Computed values

Within r²SCAN+rVV10 with HSE06 band edges, cubic Nb3Ge (111)/hexagonal Si3N4 (0001) (remark: this method failed a lab check: a barrier's change between two metals on one substrate) is found to have a Schottky barrier height for electrons of 4.14 eV and a Schottky barrier height for holes of 1.65 eV.

Within r²SCAN+rVV10 with HSE06 band edges, P4/nmm ZrSiSe(001) on P4/mmm TlAlF4(001) (remark: this method failed a lab check: a barrier's change between two metals on one substrate) is found to have a Schottky barrier height for electrons of 3.07 eV and a Schottky barrier height for holes of 2.20 eV.